Computed values

Compound & System & Theory & Remark & Result \\
\hline
the 180° domain wall on (31-40) in wurtzite BN & an IDB* with a kink every 3½ cells, whose step moves those kinks, at +4% biaxial strain across the polar axis & DFT-r2SCAN & not checked against measurements & domain wall energy 743.6 mJ/m²; domain-wall migration barrier per unit area 444.5 mJ/m²; polarization change across the domain wall 402.9 μC/cm² \\
180° ferroelectric domain wall on (110) in tetragonal KNbO$_3$ & at -2% biaxial strain across the polar axis & LDA on r²SCAN+rVV10 geometries & not checked against measurements & domain wall energy 30.5 mJ/m² \\
180° polarization domain wall on (21-30) in wurtzite-structure Al$_{0.954}$B$_{0.046}$N & an IDB* with a kink every 2½ cells, whose step moves those kinks, one random arrangement of 216 sites & HSE06 on r²SCAN+rVV10 geometries & not checked against measurements & domain wall energy 248 mJ/m² \\
the 180° domain wall on (110) in polar orthorhombic (Pca21) HfO2 & with the tetragonal pattern reversed and the polar layers in register & r²SCAN+rVV10 & not checked against measurements & domain wall energy 171.3 mJ/m²; change in polarization across the wall, with oxygen crossing the cation plane 136.1 μC/cm²; expansion across the domain wall -7 pm \\
180-degree domain wall on (11-20) in R3c-phase LiTaO$_3$ & the Y wall, at -1% biaxial strain across the polar axis & DFT-r2SCAN & not checked against measurements & domain wall energy 87.9 mJ/m²; domain-wall migration barrier per unit area 29.7 mJ/m²; polarization change across the domain wall 126.3 μC/cm² \\
the 180° domain wall on (100) in polar orthorhombic (Pca21) ZrO2 & with the tetragonal pattern kept and the polar layers in register, at -2% biaxial strain across the polar axis & DFT-r2SCAN & not checked against measurements & domain wall energy 230.9 mJ/m²; energy barrier for collective wall migration by one step (O remains in its cation tetrahedron) 50.7 mJ/m²; change in polarization across the wall, with oxygen staying in its cation tetrahedron 118.0 μC/cm² \\
180° polarization domain wall on (21-30) in wurtzite-structure ZnS & an IDB* with a kink every 2½ cells, whose step moves those kinks & r²SCAN+rVV10 & not checked against measurements & domain wall energy 195.9 mJ/m²; domain-wall migration barrier per unit area 88.1 mJ/m²; electric field at which the barrier to whole-wall motion vanishes at 0 K 22 MV/cm; polarization change across the domain wall 128.5 μC/cm² \\
the 180° domain wall on (100) in tetragonal PbTi0.583Zr0.417O3 & one random arrangement of 180 sites & HSE06 on r²SCAN+rVV10 geometries & not checked against measurements & domain wall energy 151 mJ/m² \\
180° ferroelectric domain wall on (100) in tetragonal PbTiO$_3$ & - & LDA on r²SCAN+rVV10 geometries & not checked against measurements & domain wall energy 230.1 mJ/m² \\
the 180° domain wall on (010) in polar orthorhombic (Pca21) Hf0.875Ti0.125O2 & with the tetragonal pattern reversed and the polar layers in register, which is locally Pbca, one random arrangement of 168 sites & r²SCAN+rVV10 & not checked against measurements & domain wall energy -24 mJ/m²; mean barrier for the wall to move one step, held flat (with oxygen crossing the cation plane) 222 mJ/m² \\
180° polarization domain wall on (10-10) in wurtzite-structure InN & the zigzag inversion boundary IDB*, at -4% biaxial strain across the polar axis & DFT-r2SCAN & not checked against measurements; one structure has almost no gap & domain wall energy 255.1 mJ/m²; domain-wall migration barrier per unit area 564.5 mJ/m² \\
180° polarization domain wall on (11-20) in wurtzite-structure GaN & the armchair inversion boundary, at -4% biaxial strain across the polar axis & DFT-PBEsol & not checked against measurements & domain wall energy 469.6 mJ/m²; domain-wall migration barrier per unit area 428.6 mJ/m²; polarization change across the domain wall 303.2 μC/cm² \\